Calculated properties

Task: estimate the MGGAC result for the Ir_Al defect in aluminium (Immm, #71) (1 of 48 replaced).
Answer: density of states within about 0.4 eV of the Fermi energy 0.354 states/eV per atom

Q: What does PBEsol+D3 give for NaLi3Au4Br8 (R-3m, #166) (remark: doubtful: it relaxed to a cell whose proportions differ from the given one's by over 8%)?
A: The volume per atom is 24.1 Å³ per atom.

Task: estimate the HSE result for InGaPSb (Pmm2, #25).
Answer: theoretical widest band gap in the vicinity of the Fermi level 0.545 eV and theoretical HOMO-LUMO gap 0.545 eV

Task: estimate the SOGGA11 result for Sc4Ag2LiMg (Amm2, #38).
Answer: density of states within about 0.4 eV of the Fermi energy 1.016 states/eV per atom

Task: estimate the r2SCAN+D3(BJ)-ATM result for Zr2TiMo3N6 (P312, #149) (remark: doubtful: the cell's symmetry or starting geometry may have kept it from a lower structure).
Answer: density of states within about 0.4 eV of the Fermi energy 0.335 states/eV per atom

Task: estimate the GGA-PBEsol result for the Sb_As defect (4-fold site) in YCuAs2 (C2/m, #12) (1 of 16 replaced) (remark: doubtful: the cells may differ in a second way, such as a distortion that only some of them made, so their differences needn't come from the stated change).
Answer: density of states within about 0.4 eV of the Fermi energy 0.217 states/eV per atom

Q: What does r2SCAN+rVV10 give for Zr3CoAl3Sn2 (P-62m, #189)?
A: The density of states within about 0.2 eV of the Fermi energy is 0.358 states/eV per atom, the electron spin polarization in an energy window around E_F is -13.70 % and the highest spin moment of any atom is 1.085 Bohr magnetons.

Q: What does HSE give for the Sb_S defect (10-fold site) in Sr2Bi2O2S3 (C2/m, #12) (1 of 9 replaced)?
A: The theoretical widest band gap in the vicinity of the Fermi level is 1.159 eV, the theoretical HOMO-LUMO gap is 0.352 eV, the total spin moment m_s of the cell is 1 Bohr magnetons and the highest spin moment of any atom is 0.506 Bohr magnetons.

Task: estimate the LDA result for the (001) surface of Tl2ZnF4 (I4/mmm) (6.9 Å film).
Answer: ionization potential (IP) 6.28 eV

Task: estimate the SevenNet-0 (machine-learned potential) result for Mo4Cr5 (I4/mmm, #139).
Answer: enthalpy of formation 0.03 eV atom⁻¹

Q: What does PET-OMat-S (machine-learned potential) give for the (100) surface of La4RuIr (Cmmm) (14.1 Å film)?
A: The γ_surf is 0.55 J m⁻².

Task: estimate the PET-MAD-S 1.6 (machine-learned potential) result for CdHgZn2Se4 (Pm, #6).
Answer: polycrystalline transverse sound velocity 1.845 km s⁻¹ and Debye temperature (elastic) 208.4 K

Q: What does MACE-MPA-0 (machine-learned potential) give for the neutral Co_Fe defect in NbFeCo4 (F-43m, #216) (relative to the pure elements, supercell of 24 atoms)?
A: The E_f is 0.30 eV.

Q: What does TASK give for Sc5SnBi4 (I4/m, #87)?
A: The density of states within about 0.4 eV of the Fermi energy is 0.249 states/eV per atom.

Q: What does r²SCAN give for a neutral Ga vacancy in AgGaGeSe4 (I-4) (56-atom cell)?
A: The theoretical widest band gap in the vicinity of the Fermi level is 0.703 eV and the theoretical HOMO-LUMO gap is 0.703 eV.
Measurements on undoped AgGaGeSe4 (tetragonal) find a band gap of 2.27 eV.

Task: estimate the LDA result for the (100) surface plane of Rh2Cu5 (C2/c, #15) (film thickness 11.4 Å) (remark: doubtful: it includes the strain energy of another functional's geometry).
Answer: γ_surf 2.53 J m⁻²